Simulation summary

r2SCAN+rVV10 predicts that a vacuum-separated HfO₂ (001) slab containing 6 cation planes and constructed from the tetragonal structure (space group P42/nmc) (Miller indices referred to a 3.6 × 3.6 × 5.2 Å cell, under +3% biaxial strain, clean surfaces, symmetry-constrained) (remark: not checked against measurements; keeps its phase only while its symmetry is held) has a spacing between cation layers 1 and 2 (counted from the surface, mean of both faces) of 2.583 Å, a spacing between cation layers 2 and 3 (counted from the surface, mean of both faces) of 2.574 Å and a spacing between cation layers 3 and 4 (counted from the surface, mean of both faces) of 2.566 Å. optB88-vdW//PBE0-D3(BJ) predicts that the gas-phase reaction CH3CH2NHCH3 → CH3NH2 + C2H4 (remark: the same calculation in ωB97M-V missed its lab check on main-group barriers) has an activation enthalpy at 298 K (one step) of 255.7 kJ/mol.